DFT results

Task: estimate the rev-vdW-DF2 result for an ordered monolayer of the carboxylic acid C13H26O2 (R-COOH → RCOO* + H*, R = dodecyl, H* on a surface anion) on bare GeO₂(110) in the rutile structure (4.2 molecules per nm², 3 per cell) (remark: this kind of calculation missed its lab check; sensitive to the slab's thickness; protons moved, so the layer isn't quite the equation's product).
Answer: monolayer thickness (top atom of the uncoated surface to top atom of the molecules, excluding H) 12.2 Å

Task: estimate the rev-vdW-DF2 result for an ordered monolayer of the carboxylic acid C13H26O2 (R-COOH → RCOO* + ½ H2, R = dodecyl) on bare Ir(111) (4.49 molecules per nm², 2 per cell) (remark: this kind of calculation missed its lab check).
Answer: monolayer thickness (top atom of the uncoated surface to top atom of the molecules, excluding H) 14.8 Å

Q: What does rev-vdW-DF2 give for an ordered monolayer of the carboxylic acid C9H18O2 (R-COOH → RCOO* + ½ H2, R = octyl) on Pt(111) (clean surface) (3.75 molecules per nm², 1 per cell) (remark: this kind of calculation missed its lab check)?
A: The monolayer thickness (top atom of the uncoated surface to top atom of the molecules, excluding H) is 9.4 Å.

Task: estimate the rev-vdW-DF2 result for an ordered monolayer of the carboxylic acid C9H18O2 (R-COOH → RCOO* + ½ H2, R = octyl) on Cu(110) (clean surface) (4.46 molecules per nm², 2 per cell) (remark: this kind of calculation missed its lab check).
Answer: monolayer thickness (top atom of the uncoated surface to top atom of the molecules, excluding H) 11.1 Å

Q: What does rev-vdW-DF2 give for an ordered monolayer of the thiol C7H8S (R-SH → RS* + ½ H2, R = benzyl) on unmodified RuAl (110) surface (3.99 molecules per nm², 2 per cell) (remark: this kind of calculation missed its lab check; r2SCAN+rVV10's magnetism here may be an artefact)?
A: The monolayer thickness (top atom of the uncoated surface to top atom of the molecules, excluding H) is 6.6 Å.

Q: What does rev-vdW-DF2 give for an ordered monolayer of the phosphonic acid C11H23O3P (R-PO(OH)2 → RPO3H* + H*, R = undec-10-enyl, H* on a surface anion) on bare SnO₂(110) in the rutile structure (2.33 molecules per nm², 1 per cell) (remark: this kind of calculation missed its lab check; sensitive to the slab's thickness; protons moved, so the layer isn't quite the equation's product)?
A: The monolayer thickness (top atom of the uncoated surface to top atom of the molecules, excluding H) is 8.0 Å.

Q: What does rev-vdW-DF2 give for an ordered monolayer of the thiol C12H26S (R-SH → RS* + ½ H2, R = dodecyl) on Nb(110) (clean surface) (3.72 molecules per nm², 2 per cell) (remark: this kind of calculation missed its lab check)?
A: The monolayer thickness (top atom of the uncoated surface to top atom of the molecules, excluding H) is 12.8 Å.

Q: What does rev-vdW-DF2 give for an ordered monolayer of the alkyne C8H6 (R-C≡CH → RCC* + ½ H2, R = phenyl) on bare Ni(111) (4.81 molecules per nm², 2 per cell) (remark: this kind of calculation missed its lab check)?
A: The monolayer thickness (top atom of the uncoated surface to top atom of the molecules, excluding H) is 5.7 Å.

Q: What does rev-vdW-DF2 give for an ordered monolayer of the carboxylic acid C12H24O2 (R-COOH → RCOO* + ½ H2, R = undecyl) on Ta(110) (clean surface) (5.21 molecules per nm², 2 per cell) (remark: this kind of calculation missed its lab check; a carboxylate has bent over, and binds through its carbon too)?
A: The monolayer thickness (top atom of the uncoated surface to top atom of the molecules, excluding H) is 14.7 Å.

Task: estimate the rev-vdW-DF2 result for an ordered monolayer of the phosphonic acid C6H2F5O3P (R-PO(OH)2 → RPO3H* + ½ H2, R = pentafluorophenyl) on Au(111) (clean surface) (3.92 molecules per nm², 2 per cell) (remark: this kind of calculation missed its lab check; without the herringbone reconstruction).
Answer: monolayer thickness (top atom of the uncoated surface to top atom of the molecules, excluding H) 8.6 Å

Task: estimate the rev-vdW-DF2 result for an ordered monolayer of the carboxylic acid C3H6O2 (R-COOH → RCOO* + H*, R = ethyl, H* on a surface anion) on bare rutile TiO2(110) (3.49 molecules per nm², 2 per cell) (remark: this kind of calculation missed its lab check; sensitive to the slab's thickness; protons moved, so the layer isn't quite the equation's product).
Answer: monolayer thickness (top atom of the uncoated surface to top atom of the molecules, excluding H) 3.2 Å

Task: estimate the rev-vdW-DF2 result for an ordered monolayer of the alkyne C6H10 (Ge-H* + R-C≡CH → Ge-CH=CHR*, R = butyl) on Ge(111) surface whose outermost atoms are each bonded to one terminal H (4.81 molecules per nm², 2 per cell) (remark: this kind of calculation missed its lab check).
Answer: monolayer thickness (top atom of the uncoated surface to top atom of the molecules, excluding H) 7.0 Å

Task: estimate the rev-vdW-DF2 result for an ordered monolayer of the silanetriol C6H7F9O3Si (O-H* + R-Si(OH)3 → O-Si(OH)2R* + H2O, R = 1H,1H,2H,2H-perfluorohexyl) on OH-saturated 4H-SiC(0001), each outermost Si carrying one OH (3.49 molecules per nm², 2 per cell) (remark: this kind of calculation missed its lab check; on the hexagonally stacked one of this polytype's two terraces; the silanes aren't cross-linked).
Answer: monolayer thickness (top atom of the uncoated surface to top atom of the molecules, excluding H) 9.4 Å

Task: estimate the rev-vdW-DF2 result for an ordered monolayer of the phosphonic acid C11H26NO3P (R-PO(OH)2 → RPO3H* + ½ H2, R = 11-aminoundecyl) on Co(0001) (clean surface) (3.81 molecules per nm², 1 per cell) (remark: this kind of calculation missed its lab check).
Answer: monolayer thickness (top atom of the uncoated surface to top atom of the molecules, excluding H) 12.4 Å

Task: estimate the rev-vdW-DF2 result for an ordered monolayer of the thiol C11H24OS (R-SH → RS* + H*, R = 11-hydroxyundecyl, H* on a surface anion) on unmodified AlN (101̄0) surface (4.32 molecules per nm², 2 per cell) (remark: this kind of calculation missed its lab check).
Answer: monolayer thickness (top atom of the uncoated surface to top atom of the molecules, excluding H) 13.5 Å

Q: What does rev-vdW-DF2 give for an ordered monolayer of the thiol C11H22S (R-SH → RS* + H*, R = undec-10-enyl, H* on a surface anion) on clean wurtzite ZnO(101̄0) slab (2.98 molecules per nm², 1 per cell) (remark: this kind of calculation missed its lab check)?
A: The monolayer thickness (top atom of the uncoated surface to top atom of the molecules, excluding H) is 9.3 Å.

Task: estimate the rev-vdW-DF2 result for an ordered monolayer of the carboxylic acid C11H5F17O2 (R-COOH → RCOO* + H*, R = 1H,1H,2H,2H-perfluorodecyl, H* on a surface anion) on unmodified GaN (101̄0) surface (2.43 molecules per nm², 2 per cell) (remark: this kind of calculation missed its lab check).
Answer: monolayer thickness (top atom of the uncoated surface to top atom of the molecules, excluding H) 11.2 Å

Q: What does rev-vdW-DF2 give for an ordered monolayer of the alkyne C14H26 (Si-H* + R-C≡CH → Si-CH=CHR*, R = dodecyl) on Si(110), with one H on each top Si atom (3.19 molecules per nm², 2 per cell) (remark: this kind of calculation missed its lab check)?
A: The monolayer thickness (top atom of the uncoated surface to top atom of the molecules, excluding H) is 11.2 Å.

Q: What does rev-vdW-DF2 give for an ordered monolayer of the phosphonic acid C4H11O3P (R-PO(OH)2 → RPO3H* + H*, R = butyl, H* on a surface anion) on unmodified RuO₂ (110) surface (2.55 molecules per nm², 1 per cell) (remark: this kind of calculation missed its lab check; r2SCAN+rVV10's magnetism here may be an artefact; without spin, though the layer may be magnetic)?
A: The monolayer thickness (top atom of the uncoated surface to top atom of the molecules, excluding H) is 3.3 Å.

Q: What does rev-vdW-DF2 give for an ordered monolayer of the amine C12H27N (R-NH2 → RNH2*, R = dodecyl) on bare Ga₂O₃(010) in its β phase (2.91 molecules per nm², 2 per cell) (remark: this kind of calculation missed its lab check; includes a rearrangement of the surface)?
A: The monolayer thickness (top atom of the uncoated surface to top atom of the molecules, excluding H) is 9.5 Å.

Q: What does rev-vdW-DF2 give for an ordered monolayer of the alkyne C14H26 (R-C≡CH → RCC* + ½ H2, R = dodecyl) on Ag(111) (clean surface) (5.56 molecules per nm², 2 per cell) (remark: this kind of calculation missed its lab check)?
A: The monolayer thickness (top atom of the uncoated surface to top atom of the molecules, excluding H) is 17.2 Å.

Task: estimate the rev-vdW-DF2 result for an ordered monolayer of the alkyne C20H38 (R-C≡CH → RCC* + ½ H2, R = octadecyl) on bare NiAl(110) (3.46 molecules per nm², 2 per cell) (remark: this kind of calculation missed its lab check).
Answer: monolayer thickness (top atom of the uncoated surface to top atom of the molecules, excluding H) 15.6 Å

Q: What does rev-vdW-DF2 give for an ordered monolayer of the carboxylic acid C9H18O2 (R-COOH → RCOO* + ½ H2, R = octyl) on bare Mo₂N(001) in its β phase (3.69 molecules per nm², 2 per cell) (remark: this kind of calculation missed its lab check; r2SCAN+rVV10's magnetism here may be an artefact)?
A: The monolayer thickness (top atom of the uncoated surface to top atom of the molecules, excluding H) is 9.5 Å.

Q: What does rev-vdW-DF2 give for an ordered monolayer of the sulfonic acid C10H5F17O3S (R-SO3H → RSO3* + ½ H2, R = 1H,1H,2H,2H-perfluorodecyl) on bare Mo(110) (3.58 molecules per nm², 1 per cell) (remark: this kind of calculation missed its lab check)?
A: The monolayer thickness (top atom of the uncoated surface to top atom of the molecules, excluding H) is 15.5 Å.